Computed values

compound; space group; case; measured; theory; remark; result
Si₂H₆* → SiH₃SiH₂* + H* on Si-terminated C54-TiSi₂(111) with 5.9 I/nm² preadsorbed; -; simulation cell of 1.36 nm² in the surface plane; -; RPBE//rev-vdW-DF2; "the surface itself rearranges; the layer rearranges into a higher form than its reference, and a lower one may exist; the layer has a lower arrangement that the search missed"; reverse barrier referenced to the products adsorbed separately 0.52 eV
amorphous Ga-Zn oxide (Ga:Zn = 1:2); -; O atom (bonded to 1 Ga and 2 Zn at 1.85 to 1.93 Å), defect-free, quenched sample 7; -; r²SCAN with semicore states; "such values missed their lab check; a learned potential made the glass"; NQCC C_Q for ¹⁷O 4.80 MHz
amorphous In-Zn oxide (In:Zn = 5:1); -; "O atom (bonded to 3 In and 2 Zn; to 3 In and 1 Zn without the defect; 3.99 Å from the defect) at an O vacancy holding one H (charge +1; as H on metal; the missing O was bonded to 2 In and 1 Zn; nearest metals Zn at 1.9 Å, In at 2.2 Å, In at 2.6 Å, Zn at 2.7 Å and In at 3.3 Å)"; -; r2SCAN; "such values missed their lab check; a learned potential made the glass; includes a lasting rearrangement of the glass"; "NQCC C_Q for ¹⁷O -0.78 MHz; EFG tensor asymmetry 0.76"
La₂O₃(0001) (hexagonal, hydroxylated, 10.0 OH/nm²); -; "surface O atom (bonded to H and 3 La, and to Zr of the adsorbate; donating an H bond to N; 0.1 Å below the adsorbate-free surface's top heavy atom) beside the adsorbed product of the step O-H* + Zr(NMe2)4 → O-Zr(NMe2)3* + HNMe2, adsorbed at an areal density of 0.83/nm²"; -; PBEsol ΔSCF on r²SCAN+rVV10 geometries; "its lab check passed, but had no case like this; one of several forms of this termination; the surface is metastable, as it has a lower form; the substrate's O line converged slowly; the product may have lower forms; a little less sure, as it converged slowly"; XPS chemical shift of O 1s from the substrate component 1.79 eV
wurtzite-type AlN containing O at 6.25% of anion sites and charge-balancing cation vacancies at 2.08% of cation sites; -; (0001) film at -3% biaxial strain, Al47N45O3 cell, uniform polarization reversal through the layered hexagonal structure; -; LDA; -; Ps = ΔP/2 along the c axis 147.2 μC/cm2
FeAl; Pm3̄m, cubic; -; a = 2.9 Å (B2, κ2 phase in aluminium bronze); PBEsol; -; cell length a 2.842 angstrom
ordered AlSb₀.₇₅As₀.₂₅; P4̄3m, cubic; point defect H_As, ordered phase of the alloy; -; HSE06; -; "shortest H–Al separation, defect charge +2 1.63 angstrom; displacement of H from the lattice site in charge state +2 0.88 angstrom; shortest H–Al separation, defect charge -2 1.64 angstrom; displacement of H from the lattice site in charge state -2 1.22 angstrom"
the first intermediate in the aqueous cleavage of the Si-Si bond of SiF2-Si on an edge of a ten-atom cage cut from silicon and capped with H, as on a (100) face (a cluster model of silicon) by HF2⁻ with NH4⁺; -; "3 further explicit waters, etchant at 1 mol/L, its parts already together, associative path; at this point: adduct"; -; B3LYP-D4/C-PCM; -; length of the Si–Si bond to the leaving group 2.354 angstrom